DFT results

## clean TiN(100), reaction ZrCp(NMe2)3 → Zr(C5H5)(NMe2)2* + NMe2* (ZrCp(NMe2)3 = (cyclopentadienyl)tris(dimethylamido)zirconium) at a full inhibitor layer of aniline (bound by aniline → C6H6N* + ½ H2; 4.5 per nm²), less one molecule per cell,, lateral cell area 1.78 nm², under 10 Pa of gas
transition-state theory on rev-vdW-DF2//r2SCAN+rVV10 results
remark: not checked against measurements; with estimated vibrations
log10 of the net rate per site in s⁻¹, ignoring competing reactions (150 °C): -23.4
log10 of the net rate per site in s⁻¹, ignoring competing reactions (250 °C): -20.3
log10 of the net rate per site in s⁻¹, ignoring competing reactions (350 °C): -18.1

## (101) surface of α-cristobalite SiO2 with 4.9 Si–H bonds per nm², reaction Mo(CO)6 → Mo(CO)5* + CO, lateral cell area 1.63 nm², under 10 Pa of gas
transition-state theory on ωB97M-V//r2SCAN+rVV10 results
remark: r2SCAN+rVV10 missed its lab check on sticking probabilities; a lower path may exist; the saddle may be that of another motion
log10 of the net rate per site in s⁻¹, ignoring competing reactions (150 °C): -11.9
log10 of the net rate per site in s⁻¹, ignoring competing reactions (250 °C): -9.5
log10 of the net rate per site in s⁻¹, ignoring competing reactions (350 °C): -7.8
log10 of the net rate per site in s⁻¹, ignoring competing reactions (450 °C): -6.6

## amorphous Al2O3 with 7.2 OH/nm², reaction O-H* + MoCl5 → O-MoCl4* + HCl at a full inhibitor layer of trimethoxy(phenyl)silane (bound by SiPh(OMe)3 + H* → SiC8H11O2* + CH4O; 1.8 per nm²), lateral cell area 1.11 nm², under 10 Pa of gas
transition-state theory on optB88-vdW//r2SCAN+rVV10 results
remark: not checked against measurements; one patch of a glass that a learned potential made; the slab has a lower form; with estimated vibrations
log10 of the net rate per site in s⁻¹, ignoring competing reactions (250 °C): -2.3
log10 of the net rate per site in s⁻¹, ignoring competing reactions (400 °C): -2.1
log10 of the net rate per site in s⁻¹, ignoring competing reactions (550 °C): -1.9

## amorphous HfO2 with 6.7 OH/nm², reaction O-H* + Hf(NMe2)4 → O-Hf(NMe2)3* + HNMe2 (Hf(NMe2)4 = tetrakis(dimethylamido)hafnium) at a full inhibitor layer of 1-octanethiol (bound by OctSH + OH* → C8H17S* + H2O; 4.2 per nm²), less one molecule per cell,, lateral cell area 1.19 nm², under 10 Pa of gas
transition-state theory on ωB97M-V//r2SCAN+rVV10 results
remark: not checked against measurements; a surface atom is drawn up, over an unknown barrier; an unconfirmed saddle; one patch of a glass that a learned potential made; the separated products may be too high; with estimated vibrations
log10 of the net rate per site in s⁻¹, ignoring competing reactions (150 °C): -19.0
log10 of the net rate per site in s⁻¹, ignoring competing reactions (250 °C): -16.4
log10 of the net rate per site in s⁻¹, ignoring competing reactions (350 °C): -14.6

## W(110) (clean surface), reaction Si(OH)(OtBu)3 → Si(OtBu)3* + OH* (Si(OH)(OtBu)3 = tris(tert-butoxy)(hydroxy)silane) at a full inhibitor layer of butanethiol (bound by BuSH → C4H9S* + ½ H2; 6.1 per nm²), lateral cell area 1.48 nm², under 10 Pa of gas
transition-state theory on optB88-vdW//r2SCAN+rVV10 results
remark: not checked against measurements; a surface atom is drawn up, over an unknown barrier; from a constrained structure, not a true saddle; its electronic state is in doubt; the final products' energy is unknown; with estimated vibrations
log10 of the net rate per site in s⁻¹, ignoring competing reactions (150 °C): -111.4
log10 of the net rate per site in s⁻¹, ignoring competing reactions (250 °C): -90.9
log10 of the net rate per site in s⁻¹, ignoring competing reactions (350 °C): -77.0

## Ru(0001) (clean surface), reaction [C4H10O3Si]* + Ru(tmm)(CO)3 → [C4H10O3Si]Ru(tmm)(CO)2* + CO (Ru(tmm)(CO)3 = tricarbonyl(trimethylenemethane)ruthenium) at a full inhibitor layer of butyltrihydroxysilane (bound by Si(nBu)(OH)3 → SiC4H11O3* + ½ H2; 5.1 per nm²), less one molecule per cell,, lateral cell area 1.57 nm², under 10 Pa of gas
transition-state theory on optB88-vdW//r2SCAN+rVV10 results
remark: not checked against measurements; the reference layer relaxed to a lower form; with estimated vibrations
log10 of the net rate per site in s⁻¹, ignoring competing reactions (150 °C): -22.2
log10 of the net rate per site in s⁻¹, ignoring competing reactions (250 °C): -18.1
log10 of the net rate per site in s⁻¹, ignoring competing reactions (350 °C): -15.4

## bare Cu(111), reaction [C8H17S]* + Ru(tmm)(CO)3 → [C8H17S]Ru(tmm)(CO)2* + CO (Ru(tmm)(CO)3 = tricarbonyl(trimethylenemethane)ruthenium) at a full inhibitor layer of 1-octanethiol (bound by OctSH → C8H17S* + ½ H2; 6.1 per nm²), less one molecule per cell,, 1.48 nm² cell, gas at 10 Pa
transition-state theory on r2SCAN+rVV10 results
remark: not checked against measurements; a structure isn't fully relaxed; from a constrained structure, not a true saddle; other bonds change too; the final products' energy is unknown; with estimated vibrations
log10 of the net rate per site in s⁻¹, ignoring competing reactions (150 °C): -33.1
log10 of the net rate per site in s⁻¹, ignoring competing reactions (250 °C): -27.0
log10 of the net rate per site in s⁻¹, ignoring competing reactions (350 °C): -22.8

## bare Mo(110), reaction MoCl5 → MoCl4* + Cl* at a full inhibitor layer of (dimethylamino)dimethyl(octyl)silane (bound by SiMe2(nOct)(NMe2) → SiC12H28N* + ½ H2; 2.6 per nm²), 1.54 nm² cell, gas at 10 Pa
transition-state theory on r2SCAN+rVV10 results
remark: not checked against measurements; a product has no bond to the surface, and might desorb; each molecule is taken to wait as the bound ion; from a constrained structure, not a true saddle; the adsorbed precursor is ionized, so this holds only at about one per cell; the product can fall back, so it assumes a further step that takes 1 s; with estimated vibrations
log10 of the net rate per site in s⁻¹, ignoring competing reactions (250 °C): -0.5
log10 of the net rate per site in s⁻¹, ignoring competing reactions (400 °C): 2.1
log10 of the net rate per site in s⁻¹, ignoring competing reactions (550 °C): 2.0